* OH-terminated α-cristobalite SiO2(101) with 4.9 single Si-OH groups per nm², band of the rock of CH2 bonded to C and N (mixed with the rock of CH3 bonded to C; the highest in wavenumber of 3 such; 2 modes per cell) at the reacting site after the step O-H* + Hf(NEt2)4 → O-Hf(NEt2)3* + HNEt2, 1.6 nm² per periodic cell: r2SCAN+rVV10 (remark: such values missed their lab check in r2SCAN+rVV10; the product may have lower forms) intensity-weighted average harmonic wavenumber 1203 1/cm